Computed values

Calculations on germanium replacing indium (site 3 of 4) in In$_{3}$N$_{2}$P (space group R3) (substitution level 1/12) with HSE06 yield a computed energy gap between occupied and unoccupied states of 0.000 eV.
With HISS, we obtain for zinc replacing iron (13-fold site) in ε-Fe$_{5}$Al$_{8}$ (substitution level 1/10) a DOS near E$_{F}$ (about ±0.4 eV) of 0.263 states/eV per atom, a spin polarization P close to the Fermi level of -1.44 %, a total spin moment per cell of 21.51 μB and a largest single-site spin moment (m$_{max}$) of 2.895 μB.
Calculations on Cd$_{4}$Zn$_{2}$S$_{3}$Te$_{3}$ (space group P3m1) with r2SCAN yield an a of 4.298 angstrom and a cell parameter along the c axis of 21.02 angstrom.
Calculations on a (100) thin film of BaZnAl$_{3}$ (thickness ~13 Å, Ga replacing the outermost Zn atoms) with HISS yield a DOS near E$_{F}$ (about ±0.2 eV) of 0.338 states/eV per atom.
With r2SCAN, we obtain for calcium replacing rubidium in RbICl (space group P$\bar{1}$) (substitution level 1/10) a total spin moment per cell of 1 μB and a largest single-site spin moment (m$_{max}$) of 0.333 μB.
With r2SCAN, we obtain for the (100) surface of RhNi4Cu4 (space group I4/mmm) (7.6 Å film) a magnetic moment per atom of 0.42 Bohr magnetons per atom.
With r2SCAN, we obtain for the (101) surface of VCr2Mn3 (space group P4/mmm) (8.0 Å film) a DOS near E$_{F}$ (about ±0.2 eV) of 0.949 states/eV per atom.
With HISS, we obtain for rhodium replacing germanium in LiNbO3-type zinc metagermanate (substitution level 1/8) a computed energy gap between occupied and unoccupied states of 2.698 eV, a total spin moment per cell of 1 μB and a largest single-site spin moment (m$_{max}$) of 0.678 μB.
With r2SCAN+SOC, we obtain for the (100) face of LaIr$_{2}$GeP (space group P4/nmm) (4.1-Å-thick slab) (remark: doubtful) a DOS near E$_{F}$ (about ±0.2 eV) of 0.663 states/eV per atom.
With MS2, we obtain for Ga substituting for Ge (site 3 of 3) in Ge3Si (space group Pmc21) (1 in 24) (remark: doubtful: it includes the strain energy of another functional's geometry) a substitution energy of 0.43 eV.
With AM05, we obtain for rhenium replacing scandium in B1 scandium nitride (12.5% Re substitution) a DOS near E$_{F}$ (about ±0.4 eV) of 0.258 states/eV per atom.
With HSE06, we obtain for the (11-20) surface of MgCdSTe (space group R3m) (8.6 Å film) a surface formation energy of 0.27 J/m2.
Calculations on the (001) face of Y$_{2}$Pt$_{2}$In$_{3}$ (space group C2/m) (13.6-Å-thick slab) with MVS yield a work function of 4.13 eV.
With r2SCAN, we obtain for ruthenium replacing cobalt in inverse Heusler Mn$_{2}$CoGa (space group F$\bar{4}$3m) (substitution level 1/8) (remark: doubtful) a substitution energy of -0.26 eV.
With HISS+SOC, we obtain for the (100) face of copper indium telluride (CuInTe$_{2}$) (space group Pmn2$_{1}$) (8.8-Å-thick slab) a conduction band minimum below the vacuum level of 3.87 eV.
With HSE06, we obtain for Y$_{6}$RhTe$_{2}$ (space group P31m) a DOS near E$_{F}$ (about ±0.4 eV) of 0.785 states/eV per atom.
Calculations on cobalt replacing iron (site 3 of 3) in Fe$_{3}$PdNi$_{4}$ (space group Pmma) (substitution level 1/12) with r2SCAN yield a substitution energy of 0.24 eV.
With HSE06, we obtain for Mg substituting for Mn in AlB2-type MnB2 (space group P6/mmm) (1 in 8) a DOS near E$_{F}$ (about ±0.4 eV) of 0.128 states/eV per atom, a spin polarization P close to the Fermi level of -21.96 %, a total spin moment per cell of 4.335 μB and a largest single-site spin moment (m$_{max}$) of 3.792 μB.
With HSE06, we obtain for nitrogen replacing oxygen (site 2 of 4) in InCuGa$_{2}$O$_{4}$ (space group P$\bar{1}$) (substitution level 1/16) a substitution energy of 3.80 eV.
With PET-OMat-S (machine-learned potential), we obtain for Se substituting for Br (next to 1 Ca and 2 Pb) in a sheet of Ca2PbBr6 (1 in 18) a substitution energy of 1.93 eV.
Calculations on Ag4Cl2IBr (space group I-4) with PBEsol+D3(BJ) (remark: doubtful: it relaxed to a cell whose proportions differ from the given one's by over 8%) yield a cell volume per atom of 27.6 Å3/atom.
Calculations on a neutral vacancy on the oxygen sublattice (4-fold site) in indium titanate (In$_{2}$TiO$_{5}$) (space group Cmcm) (relative to the pure elements, supercell of 32 atoms) with r2SCAN+D3(BJ)-ATM yield a ΔE$_{f}$ of 4.22 eV.
Calculations on antimony replacing selenium (3-fold site) in LaCuSe$_{2}$ (space group P2$_{1}$/c) (substitution level 1/16) with vdW-DF3-opt2 (remark: doubtful: it includes the strain energy of another functional's geometry) yield a substitution energy of 1.98 eV.
With r2SCAN, we obtain for SrCuBi (space group Cmcm) a Hill-averaged shear modulus G$_{H}$ of 31.23 GPa, an E$_{Hill}$ of 76.42 GPa, a Poisson's ratio (Hill) of 0.223, a polycrystalline longitudinal sound velocity of 3.490 km/s, a v$_{t}$ (polycrystal) of 2.083 km/s and a θ$_{D}$ from the mean sound velocity of 226.9 K.
Calculations on a neutral vacancy on the ruthenium sublattice in RuAsO$_{4}$ (space group I4$_{1}$md) (24 atoms per supercell) with vdW-DF3-opt1 yield a DOS near E$_{F}$ (about ±0.4 eV) of 0.381 states/eV per atom.
With r2SCAN+SOC, we obtain for HfNi$_{4}$Al$_{3}$ (space group P4/mmm) a DOS near E$_{F}$ (about ±0.4 eV) of 0.504 states/eV per atom.
Calculations on chlorine replacing phosphorus in SrScP (space group P4/nmm) (substitution level 1/8) with r2SCAN+rVV10 yield a substitution energy of 0.54 eV.
With r2SCAN+rVV10, we obtain for the (001) face of FeAlGe (space group P4/nmm) (21.9-Å-thick slab) a work function of 4.11 eV.
With r2SCAN+rVV10, we obtain for the (010) surface of Ca5MnP4 (space group Cm) (8.1 Å film) (remark: not the ground state) a computed bandgap energy of 0.23 eV.
With HSE06, we obtain for the (110) face of TiTaMoRh (space group F$\bar{4}$3m) (8.8-Å-thick slab) a DOS near E$_{F}$ (about ±0.2 eV) of 0.515 states/eV per atom.
With r2SCAN, we obtain for the (11$\bar{2}$0) face of Co$_{5}$NiCu (space group R3m) (4.9-Å-thick slab) a surface formation energy of 2.46 J/m2.
With MACE-MPA-0 (machine-learned potential), we obtain for Ga$_{5}$P$_{3}$As$_{2}$ (space group Cm) an incompressibility of 77 GPa.